Simulation summary

At the r2SCAN level, Hf₂NiAl₈ (space group P4/mmm) shows an enthalpy of formation of -0.44 eV/atom.

At the HSE06 level, Sr₃AgSbO₆ (space group R3̄c) shows a calculated smallest direct gap of 3.79 eV, a calculated band gap including spin-orbit coupling of 3.47 eV and a calculated smallest direct gap including spin–orbit coupling (SOC) of 3.74 eV.

According to r²SCAN+rVV10, C₃₀H₂₀Cu₄N₂O₁₆ (space group P1̄) has an elastic modulus c44 of 41.5 GPa, an elastic modulus c55 of 5.0 GPa, an elastic modulus c66 of 5.8 GPa, an elastic modulus c14 of 1.4 GPa, an elastic modulus c15 of -0.3 GPa and an elastic modulus c16 of 0.2 GPa.

According to r2SCAN, Rh₄GeSb₃ (space group Pm) has a shear modulus of elasticity of 65.9 GPa, a modulus of elasticity of 173 GPa, a Poisson's ratio of 0.31, a calculated density of 9.93 g/cc, an incompressibility K of 151 GPa and a universal anisotropy factor AU of 0.61.